With r2SCAN, we obtain for Au impurity in cubic AlSc [Pm3̄m] (rich limits from the elemental reference phases or the onset of spontaneous vacancy formation, neglecting secondary compound phases) (remark: this method missed its lab check; this route is in doubt) an equilibrium activation energy of diffusion by Sc vacancies, from its most stable site (Sc-rich) of 4.20 eV, an equilibrium activation energy of diffusion by Al vacancies, from its most stable site (Sc-rich) of 3.02 eV, an equilibrium activation energy of diffusion by Sc vacancies, from its most stable site (Al-rich) of 1.38 eV and an equilibrium activation energy of diffusion by Al vacancies, from its most stable site (Al-rich) of 4.14 eV.